Computed values

LDA (VWN) run on MgCdZn₂O₄ (I4̄2m) finished: calculated widest gap near the Fermi level = 0.817 eV, calculated gap between filled and empty levels = 0.817 eV
HSE06 hybrid DFT run on TlAuI₆ (C2/m) finished: calculated smallest direct gap = 2.192 eV